Computed values

Task: estimate the GGA-PBE result for a CsLaRu4P4(001) slab (space group P4/mmm, tetragonal).
Answer: surface energy per unit area 0.27 J/m2

Q: What does r²SCAN give for a Ca6GaAsO2(211) slab (space group Fm-3m, cubic)?
A: The surface energy per unit area is 0.90 J/m2.

Q: What does r2SCAN+rVV10 give for the (001) surface of RbRh2P2 (space group I4/mmm)?
A: The surface energy per unit area is 0.52 J/m2.

Task: estimate the r²SCAN result for the (0001) surface of CsBa2PtAg5 (space group P-6m2).
Answer: surface energy per unit area 0.32 J/m2

Q: What does GGA-PBE give for the (11-21) surface of Ba2Ca9Sb6 (space group P-31m)?
A: The surface energy per unit area is 0.49 J/m2.

Q: What does r²SCAN give for the (102) surface of CaRh2P2 (space group I4/mmm)?
A: The surface energy per unit area is 0.93 J/m2.

Task: estimate the r²SCAN result for a PtZn(110) slab (space group Pm-3m, cubic).
Answer: surface energy per unit area 1.28 J/m2

Q: What does r²SCAN give for a Pt3P2(11-20) slab (space group P6/mmm, hexagonal)?
A: The surface energy per unit area is 0.07 J/m2.